Calculations on B7 Re1 Y3 (#63) (r2SCAN structure, axes a < c < b) with r2SCAN + Boltzmann transport with a constant relaxation time (remark: this method missed its lab check on Hall coefficients for a constant mean free path; the mean Hall coefficient's sign depends on the scattering that is assumed) yield an ordinary Hall effect (OHE) coefficient in a weak a-axis magnetic field at 295 K (negative for electrons) of -10.7 ×10⁻¹⁰ m³/C, an initial slope dρ_H/dB of the ordinary Hall resistivity for B ∥ b at 295 K (negative if electron-like) of -5.37 ×10⁻¹⁰ m³/C, a 295 K low-field ordinary Hall coefficient (B along c, electrons negative, holes positive) of 6.28 ×10⁻¹⁰ m³/C and an ordinary RH at 295 K (low-field limit, directional average, negative if electron-like) of -3.27 ×10⁻¹⁰ m³/C. Calculations on cubic Laves phase YNi2 (r2SCAN structure) with LAK + Boltzmann transport with a constant mean free path (remark: the same calculation in r2SCAN missed its lab check; the mean Hall coefficient's sign depends on the scattering that is assumed) yield an ordinary RH at 295 K (low-field limit, negative if electron-like) of 1.84 ×10⁻¹⁰ m³/C. With LAK + Boltzmann transport with a constant mean free path, we obtain for vulcanite cupric telluride (r2SCAN structure, axes a < b < c) (remark: the same calculation in r2SCAN missed its lab check; without dispersion, so weakly bound layers or chains may lie too far apart; the lattice has imaginary phonons at 295 K in one or more functionals; so anisotropic that a polycrystal's value can lie far from the mean; numerically unsure, as it hardly conducts in one direction) an ordinary Hall effect (OHE) coefficient in a weak a-axis magnetic field at 295 K (negative for electrons) of -1.07 ×10⁻¹⁰ m³/C, an initial slope dρ_H/dB of the ordinary Hall resistivity for B ∥ b at 295 K (negative if electron-like) of -2.48 ×10⁻¹⁰ m³/C, a 295 K low-field ordinary Hall coefficient (B along c, electrons negative, holes positive) of 1.03 ×10⁻¹⁰ m³/C and an ordinary RH at 295 K (low-field limit, directional average, negative if electron-like) of -0.837 ×10⁻¹⁰ m³/C. With LAK + Boltzmann transport with a constant mean free path, we obtain for Al3 Ru2 (#139) (r2SCAN structure) (remark: the same calculation in r2SCAN missed its lab check; so anisotropic that a polycrystal's value can lie far from the mean) an ordinary Hall effect (OHE) coefficient in a weak a-axis magnetic field at 295 K (negative for electrons) of 2.85 ×10⁻¹⁰ m³/C, a 295 K low-field ordinary Hall coefficient (B along c, electrons negative, holes positive) of 3.82 ×10⁻¹⁰ m³/C and an ordinary RH at 295 K (low-field limit, directional average, negative if electron-like) of 3.17 ×10⁻¹⁰ m³/C. Calculations on Al2 Ir1 Li1 (#225) (r2SCAN structure) with r2SCAN + Boltzmann transport with a constant relaxation time (remark: this method missed its lab check on Hall coefficients for a constant mean free path) yield an ordinary RH at 295 K (low-field limit, negative if electron-like) of 0.772 ×10⁻¹⁰ m³/C. With r2SCAN + Boltzmann transport with a constant relaxation time, we obtain for Cu8 Rb3 Se6 (#12) (r2SCAN structure, axes b < c < a) (remark: this method missed its lab check on Hall coefficients for a constant mean free path; so anisotropic that a polycrystal's value can lie far from the mean) an ordinary RH at 295 K (low-field limit, directional average, negative if electron-like) of 2.31 ×10⁻¹⁰ m³/C. Calculations on Au1 In1 Li2 (#216) (r2SCAN structure) with r2SCAN + Boltzmann transport with a constant mean free path (remark: this method missed its lab check) yield an ordinary RH at 295 K (low-field limit, negative if electron-like) of 0.625 ×10⁻¹⁰ m³/C. Calculations on Ga1 Hf1 Ni1 (#189) (r2SCAN structure) with HSE06 + Boltzmann transport with a constant mean free path (remark: the same calculation in r2SCAN missed its lab check; may not be converged; so anisotropic that a polycrystal's value can lie far from the mean; numerically unsure, as it hardly conducts in one direction) yield an ordinary Hall effect (OHE) coefficient in a weak a-axis magnetic field at 295 K (negative for electrons) of 0.009 ×10⁻¹⁰ m³/C, a 295 K low-field ordinary Hall coefficient (B along c, electrons negative, holes positive) of 8.08 ×10⁻¹⁰ m³/C and an ordinary RH at 295 K (low-field limit, directional average, negative if electron-like) of 2.70 ×10⁻¹⁰ m³/C. With PBEsol + Boltzmann transport with a constant mean free path, we obtain for Pd1 Y1 (#63) (r2SCAN structure, axes a < c < b) (remark: the same calculation in r2SCAN missed its lab check; the mean Hall coefficient's sign depends on the scattering that is assumed; so anisotropic that a polycrystal's value can lie far from the mean) an ordinary Hall effect (OHE) coefficient in a weak a-axis magnetic field at 295 K (negative for electrons) of -0.216 ×10⁻¹⁰ m³/C, an initial slope dρ_H/dB of the ordinary Hall resistivity for B ∥ b at 295 K (negative if electron-like) of 0.448 ×10⁻¹⁰ m³/C, a 295 K low-field ordinary Hall coefficient (B along c, electrons negative, holes positive) of 0.352 ×10⁻¹⁰ m³/C and an ordinary RH at 295 K (low-field limit, directional average, negative if electron-like) of 0.195 ×10⁻¹⁰ m³/C. Calculations on Au1 La1 (#62) (r2SCAN structure, axes b < c < a) with HSE06 + Boltzmann transport with a constant relaxation time (remark: the same calculation in r2SCAN missed its lab check on Hall coefficients for a constant mean free path; a component's sign depends on the scattering that is assumed) yield an ordinary Hall effect (OHE) coefficient in a weak a-axis magnetic field at 295 K (negative for electrons) of 2.73 ×10⁻¹⁰ m³/C, an initial slope dρ_H/dB of the ordinary Hall resistivity for B ∥ b at 295 K (negative if electron-like) of -5.51 ×10⁻¹⁰ m³/C, a 295 K low-field ordinary Hall coefficient (B along c, electrons negative, holes positive) of -9.59 ×10⁻¹⁰ m³/C and an ordinary RH at 295 K (low-field limit, directional average, negative if electron-like) of -4.12 ×10⁻¹⁰ m³/C. With LAK + Boltzmann transport with a constant relaxation time, we obtain for Rh1 Ta1 Te4 (#31) (r2SCAN structure, axes a < b < c) (remark: the same calculation in r2SCAN missed its lab check on Hall coefficients for a constant mean free path; without dispersion, so weakly bound layers or chains may lie too far apart; its Fermi surface is small, so slight doping could change this greatly; so anisotropic that a polycrystal's value can lie far from the mean) an ordinary Hall effect (OHE) coefficient in a weak a-axis magnetic field at 295 K (negative for electrons) of 444 ×10⁻¹⁰ m³/C, an initial slope dρ_H/dB of the ordinary Hall resistivity for B ∥ b at 295 K (negative if electron-like) of 164 ×10⁻¹⁰ m³/C, a 295 K low-field ordinary Hall coefficient (B along c, electrons negative, holes positive) of -61.0 ×10⁻¹⁰ m³/C and an ordinary RH at 295 K (low-field limit, directional average, negative if electron-like) of 182 ×10⁻¹⁰ m³/C. With HSE06 + Boltzmann transport with a constant mean free path, we obtain for Bi1 O4 Re1 (#63) (r2SCAN structure, axes a < c < b) (remark: the same calculation in r2SCAN missed its lab check; the mean Hall coefficient's sign depends on the scattering that is assumed; so anisotropic that a polycrystal's value can lie far from the mean; numerically unsure, as it hardly conducts in one direction) an ordinary Hall effect (OHE) coefficient in a weak a-axis magnetic field at 295 K (negative for electrons) of -0.050 ×10⁻¹⁰ m³/C, an initial slope dρ_H/dB of the ordinary Hall resistivity for B ∥ b at 295 K (negative if electron-like) of 0.006 ×10⁻¹⁰ m³/C, a 295 K low-field ordinary Hall coefficient (B along c, electrons negative, holes positive) of -0.672 ×10⁻¹⁰ m³/C and an ordinary RH at 295 K (low-field limit, directional average, negative if electron-like) of -0.239 ×10⁻¹⁰ m³/C. With HSE06 + Boltzmann transport with a constant mean free path, we obtain for Cu2Al3 (P-3m1) (r2SCAN structure) (remark: the same calculation in r2SCAN missed its lab check) an ordinary Hall effect (OHE) coefficient in a weak a-axis magnetic field at 295 K (negative for electrons) of 2.80 ×10⁻¹⁰ m³/C, a 295 K low-field ordinary Hall coefficient (B along c, electrons negative, holes positive) of 2.07 ×10⁻¹⁰ m³/C and an ordinary RH at 295 K (low-field limit, directional average, negative if electron-like) of 2.55 ×10⁻¹⁰ m³/C. Calculations on La2B3Br (P-6m2) (r2SCAN structure) with HSE06 + Boltzmann transport with a constant relaxation time (remark: the same calculation in r2SCAN missed its lab check on Hall coefficients for a constant mean free path; the mean Hall coefficient's sign depends on the scattering that is assumed) yield an ordinary Hall effect (OHE) coefficient in a weak a-axis magnetic field at 295 K (negative for electrons) of 7.43 ×10⁻¹⁰ m³/C, a 295 K low-field ordinary Hall coefficient (B along c, electrons negative, holes positive) of 36.8 ×10⁻¹⁰ m³/C and an ordinary RH at 295 K (low-field limit, directional average, negative if electron-like) of 17.2 ×10⁻¹⁰ m³/C. With PBEsol + Boltzmann transport with a constant mean free path, we obtain for LuAu3 (Pmmn) (r2SCAN structure, axes a < c < b) (remark: the same calculation in r2SCAN missed its lab check; the mean Hall coefficient's sign depends on the scattering that is assumed) an ordinary Hall effect (OHE) coefficient in a weak a-axis magnetic field at 295 K (negative for electrons) of -0.755 ×10⁻¹⁰ m³/C, an initial slope dρ_H/dB of the ordinary Hall resistivity for B ∥ b at 295 K (negative if electron-like) of 0.435 ×10⁻¹⁰ m³/C, a 295 K low-field ordinary Hall coefficient (B along c, electrons negative, holes positive) of 2.09 ×10⁻¹⁰ m³/C and an ordinary RH at 295 K (low-field limit, directional average, negative if electron-like) of 0.591 ×10⁻¹⁰ m³/C. Calculations on Pu2C3-type diyttrium tricarbide (r2SCAN structure) with r2SCAN + Boltzmann transport with a constant relaxation time (remark: this method missed its lab check on Hall coefficients for a constant mean free path) yield an ordinary RH at 295 K (low-field limit, negative if electron-like) of 18.2 ×10⁻¹⁰ m³/C. With RPBE + Boltzmann transport with electron-phonon scattering, we obtain for Heusler LiRhGa2 (remark: the same calculation in r2SCAN missed its lab check on Hall coefficients for a constant mean free path) an ordinary RH at 295 K (low-field limit, negative if electron-like) of 0.770 ×10⁻¹⁰ m³/C and a phonon-limited Hall mobility μH at 295 K of 3.6 cm2/V·s. With r2SCAN + Boltzmann transport with a constant mean free path, we obtain for Hg4 Pt1 (#229) (r2SCAN structure) (remark: this method missed its lab check) an ordinary RH at 295 K (low-field limit, negative if electron-like) of 15.9 ×10⁻¹⁰ m³/C. With PBEsol + Boltzmann transport with a constant relaxation time, we obtain for As4 Mo5 (#87) (r2SCAN structure) (remark: the same calculation in r2SCAN missed its lab check on Hall coefficients for a constant mean free path; a component's sign depends on the scattering that is assumed; so anisotropic that a polycrystal's value can lie far from the mean) an ordinary Hall effect (OHE) coefficient in a weak a-axis magnetic field at 295 K (negative for electrons) of -3.58 ×10⁻¹⁰ m³/C, a 295 K low-field ordinary Hall coefficient (B along c, electrons negative, holes positive) of -2.53 ×10⁻¹⁰ m³/C and an ordinary RH at 295 K (low-field limit, directional average, negative if electron-like) of -3.23 ×10⁻¹⁰ m³/C. Calculations on CaZnGe (P63/mmc) (r2SCAN structure) with r2SCAN+SOC + Boltzmann transport with a constant relaxation time (remark: the same calculation in r2SCAN missed its lab check on Hall coefficients for a constant mean free path; the mean Hall coefficient's sign depends on the scattering that is assumed) yield an ordinary Hall effect (OHE) coefficient in a weak a-axis magnetic field at 295 K (negative for electrons) of 65.3 ×10⁻¹⁰ m³/C, a 295 K low-field ordinary Hall coefficient (B along c, electrons negative, holes positive) of 362 ×10⁻¹⁰ m³/C and an ordinary RH at 295 K (low-field limit, directional average, negative if electron-like) of 164 ×10⁻¹⁰ m³/C. With HSE06 + Boltzmann transport with a constant relaxation time, we obtain for Sc1 Zn2 (#194) (r2SCAN structure) (remark: the same calculation in r2SCAN missed its lab check on Hall coefficients for a constant mean free path) an ordinary Hall effect (OHE) coefficient in a weak a-axis magnetic field at 295 K (negative for electrons) of -0.444 ×10⁻¹⁰ m³/C, a 295 K low-field ordinary Hall coefficient (B along c, electrons negative, holes positive) of -1.91 ×10⁻¹⁰ m³/C and an ordinary RH at 295 K (low-field limit, directional average, negative if electron-like) of -0.932 ×10⁻¹⁰ m³/C. With r2SCAN + Boltzmann transport with a constant mean free path, we obtain for parkerite-type Rh3Bi2S2 (r2SCAN structure, axes c < b < a) (remark: this method missed its lab check; a component's sign depends on the scattering that is assumed; the bands' parts of the mean Hall coefficient nearly cancel, so unequal scattering could change even its sign; so anisotropic that a polycrystal's value can lie far from the mean) an ordinary RH at 295 K (low-field limit, directional average, negative if electron-like) of -3.03 ×10⁻¹⁰ m³/C. Calculations on rock-salt YS (Fm-3m) (r2SCAN structure) with r2SCAN+SOC + Boltzmann transport with a constant mean free path (remark: the same calculation in r2SCAN missed its lab check) yield an ordinary RH at 295 K (low-field limit, negative if electron-like) of -2.09 ×10⁻¹⁰ m³/C. With r2SCAN+SOC + Boltzmann transport with a constant relaxation time, we obtain for Cu4 Si2 Zr3 (#189) (r2SCAN structure) (remark: the same calculation in r2SCAN missed its lab check on Hall coefficients for a constant mean free path; a component's sign depends on the scattering that is assumed) an ordinary Hall effect (OHE) coefficient in a weak a-axis magnetic field at 295 K (negative for electrons) of -2.76 ×10⁻¹⁰ m³/C, a 295 K low-field ordinary Hall coefficient (B along c, electrons negative, holes positive) of 1.56 ×10⁻¹⁰ m³/C and an ordinary RH at 295 K (low-field limit, directional average, negative if electron-like) of -1.32 ×10⁻¹⁰ m³/C.